First-principles data

| Compound | Space group | System | Method | Remark | Result |
|---|---|---|---|---|---|
| CoPt6Cu | P4/mmm | - | r2SCAN + spin-orbit coupling | - | orbital magnetic moment of cobalt with spins along the a axis 0.043 μB; m_orb(Co) for M ∥ c 0.029 μB |
| Br1 Ca1 Np1 O2 | P2₁/m | - | DFT (r2SCAN) | - | E above hull 26 meV/atom |
| CsMnCl₃·2H₂O | Pcca | - | r2SCAN + spin-orbit coupling | - | E_MAE 0.020 meV per magnetic atom |
| Ba4 Ga3 Ir2 | C2/m | - | DFT (r2SCAN) | - | iridium electric field gradient (Vzz) 26.5 ×10²¹ V/m²; Ir-site field-gradient asymmetry parameter 0.51; size of the Ir NMR quadrupolar coupling CQ 522 MHz; maximum iridium nuclear quadrupole resonance (NQR) frequency 272 MHz |
| Ag1 Ca2 Pt2 | Immm | - | DFT (r2SCAN) | - | platinum electric field gradient (Vzz) 29.8 ×10²¹ V/m²; Pt-site field-gradient asymmetry parameter 0.98 |
| Cs2CrVS4 | Fddd | - | r2SCAN+rVV10 shifted to the HSE06 gap | - | α_dir(589 nm) 14 per μm |
| HfRhIrGa | I-4m2 | - | DFT (r2SCAN) | - | iridium electric field gradient (Vzz) 9.85 ×10²¹ V/m²; Ir-site field-gradient asymmetry parameter 0.00; size of the Ir NMR quadrupolar coupling CQ 194 MHz; maximum iridium nuclear quadrupole resonance (NQR) frequency 97.1 MHz |
| Cu2AuSnSe4 | I-42m | - | DFT (r2SCAN) | - | size of the Au NMR quadrupolar coupling CQ 24.1 MHz; maximum gold nuclear quadrupole resonance (NQR) frequency 12.0 MHz |
| C₂H₆N₄O₄PRb | Fdd2 | - | r2SCAN+rVV10 | - | rms vibrational amplitude of Rb in the a direction at 298 K 0.130 Å; u_rms(Rb) along b at 298 K 0.147 Å; u_rms of Rb along c at 298 K 0.137 Å; rms vibrational amplitude of C in the a direction at 298 K 0.114 Å; u_rms(C) along b at 298 K 0.107 Å; u_rms of C along c at 298 K 0.124 Å |
| SrCa3Hf4O12 | Pm | Li on Sr's site | DD-RSH-CAM | - | E(−/0) - E_VBM 1.79 eV; E_CBM - E(−/0) 5.73 eV |
| Pt2 Si3 | P6₃/mmc | point defect V_Pt⁰, Pt-rich | DFT (r2SCAN) | ends as Si on Pt's site beside a vacancy of Si | energy of formation 1.96 eV |
| Ca2 Hf1 O6 Zr1 | P2₁/c | point defect La_Ca, in the growth that favours it most | r2SCAN with HSE06 band edges | further charges may be stable | formation energy at the VBM for charge state 0 0.83 eV |
| Mn1 O4 Sn1 | Cmmm | - | r2SCAN+U | - | one-dimensional r.m.s. amplitude of vibration of manganese atoms at 298 K 0.052 Å; one-dimensional r.m.s. amplitude of vibration of tin atoms at 298 K 0.053 Å; one-dimensional r.m.s. amplitude of vibration of oxygen atoms at 298 K 0.072 Å |
| Ca1 Ir1 O6 Pd1 | P3̄1c | - | r2SCAN + spin-orbit coupling | - | m_orb(Pd) for M ∥ c 0.007 μB; m_orb(Ir) for M ∥ c -0.022 μB; m_orb(O) for M ∥ c 0.015 μB; Pd orbital magnetic moment (spin quantization axis along [1 1̄ 0]) 0.010 μB; Ir orbital magnetic moment (spin quantization axis along [1 1̄ 0]) -0.001 μB; O orbital magnetic moment (spin quantization axis along [1 1̄ 0]) 0.013 μB |
| Cu1 Pt1 Si2 Zr1 | I4̄m2 | - | DFT (r2SCAN) | - | silicon electric field gradient (Vzz) -0.65 ×10²¹ V/m²; Si-site field-gradient asymmetry parameter 0.38 |
| Ba2MgS3 | Pnma | holes | HSE06 + spin-orbit coupling | - | maximum power factor per unit relaxation time (PF/τ) for Seebeck magnitudes ≥ 100 μV/K at 300 K 5.8 ×10¹⁰ W/(m K² s) |